Calculated properties

1. AuBiO2 (C2/m), neutral antisite Bi on the Au sublattice (BiAu) (site 2 of 2), periodic cell with 32 atoms: HSE06 hybrid DFT calculated widest gap near the Fermi level 0.597 eV, calculated gap between filled and empty levels 0.376 eV, net spin moment of the cell 2 μB
2. Cs2AuMnBr6 (I4/mmm), neutral native Au interstitial (Au_i), periodic cell with 30 atoms: HSE06 hybrid DFT calculated widest gap near the Fermi level 1.525 eV, calculated gap between filled and empty levels 0.000 eV, net spin moment of the cell 13 μB, largest spin moment on one atom 4.442 μB